First-principles data

crystal & space group & case & functional & remark & result \\
\hline
La/F co-substituted polar orthorhombic HfO$_{2}$, La at 12.5% of the cation sublattice and F at 6.25% of the anion sublattice & - & stress-free, one quasi-random Hf28La4O60F4 cell & DFT-r2SCAN & not checked against measurements & unit-cell dimension a 5.320 Å; unit-cell parameter b 5.110 Å; c-axis lattice constant 5.170 Å \\
[Ni(H$_{3}$SiO$_{4}$)(H$_{2}$O)$_{5}$]⁺(aq) & - & octahedral, triplet, ligand bound by 1 O, protonated at O ×3; ligand, in any protonation state: silicate & B3LYP-D4/C-PCM with no outer waters & - & Ni–O(ligand) bond length 2.005 Å; shortest nickel–water bond length 2.108 Å; d$_{max}$(Ni–OH2) 2.117 Å \\
CHCHCHC* → CHCHC* + CH* on Ru(0001) precovered with 11.8 O atoms/nm² & - & 1.02 nm² cell & rev-vdW-DF2 & not checked against measurements; the layer rearranges into a higher form than its reference, and a lower one may exist & reaction energy relative to isolated adsorbed species, without coadsorbate interactions 0.14 eV \\
Si nitride Si-N bond cleavage by H$_{2}$F$_{3}$⁻ (SiF$_{3}$-NHSiH$_{3}$ cluster, aqueous phase) & - & 3 further explicit waters, etchant at 1 mol/L, associative path & ωB97M-V/SMD//B3LYP-D4 & this method missed its lab check & electronic energy of the third intermediate (an adduct) with respect to the isolated reactants -146.9 kJ mol⁻¹; electronic energy change from the separated reactants to the fourth transition state (transfer of hydrogen) -117.0 kJ mol⁻¹; ΔE$_{elec}$ of adduct IM4 relative to the isolated reactants -131.0 kJ mol⁻¹; electronic energy change from the separated reactants to the fifth transition state (silicon–nitrogen bond cleavage) -92.1 kJ mol⁻¹; E$_{el}$(product complex) − E$_{el}$(separated reactants) -131.0 kJ mol⁻¹ \\
structure with 4 atomic layers of rocksalt TaC (001) sandwiched between hcp ruthenium (0001) leads & - & listed from the bottom up, matched at 5:3:5 surface cells, strained by up to 2.5%, each crystal's close-packed rows turned from the last one's by 14° then 14° & DFT-r2SCAN & this method missed its lab check; an idealized interface; a lower structure may exist & adhesion energy per unit area at the upper Ru/TaC interface 3.10 J m⁻² \\
titanium mononitride & No. 225 & freestanding 2.96 nm (100) film, 14 atomic layers, 300 K, current along [011] & DFT-r2SCAN & not checked against measurements & width-normalized ballistic conductance 46.1 G₀/nm; G$_{ballistic}$/A 1.20 ×10¹⁵ S/m²; ballistic G/A as a fraction of the bulk value 0.958; fraction of bulk conductivity at the same constant scattering time 0.924 \\
gaseous Si(OMe)3⁺ & - & singlet, cation of: trimethoxosilicon & ωB97X-D3(BJ) & - & center–ligand internuclear distance R(Si–O) 1.561 Å; O–Si–O interatomic angle 120 ° \\
monoclinic hafnium dioxide & - & N in an interstitial position ($\mathrm{N_{i}}$), in its lowest form at each charge & DFT-HSE06 & not checked against measurements & (+1/+2) defect level above the top of the valence band 2.01 eV; pressure coefficient of the energy separation from the VBM up to the (+2/+1) level -16 meV/GPa; pressure coefficient of the energy separation from the (+2/+1) level up to the CBM 16 meV/GPa \\